Simulation summary

[GGA-PBEsol] Rb₃K₂AgSb₂ (rubidium potassium silver antimonide) (space group R3̄m), (112̄0) slab, 9.1 Å film: electron affinity = 2.67 eV